First-principles data

We ran harmonic transition-state theory on rev-vdW-DF2 on the reaction AlH3(N(CH3)3)* → AlH2(N(CH3)3)* + H* on Mo(110) precovered with 2.9 (CH3)3CN per nm² (1.75 nm² cell) (remark: this method missed its lab check on clean surfaces' barriers; may be too fast, as any rise to the separated fragments isn't counted) and found that its log10 of the reaction probability per collision from the gas (300 °C, if the layer doesn't block it) is 0.0.